Computed values

| formula | symmetry | method | magnetic moment [μB/atom] |
|---|---|---|---|
| ZnSnAs$_2$ | R3m, #160 | r2SCAN+rVV10 | 0.00 |
| Hg$_2$ZnTe$_3$ | Cc, #9 | DFT (r2SCAN) | 0.00 |
| Pt$_3$In$_2$ | P6$_3$/mmc, #194 | r2SCAN+rVV10 | 0.00 |
| Ga$_4$Ge$_2$O$_8$(OH)F$_3$ | Pc, #7 | DFT (r2SCAN) | 0.00 |
| Cu$_2$HgO$_4$ | I4$_1$/a, #88 | DFT (r2SCAN) | 0.00 |
| Au(SeO3)Br | P-1 | r2SCAN+rVV10 | 0.00 |
| Y$_{15}$AlZr$_{16}$O$_{56}$ | R$\bar{3}$m, #166 | DFT (r2SCAN) | 0.00 |
| K2SrZn2O4 | C2/m | DFT (r2SCAN) | 0.00 |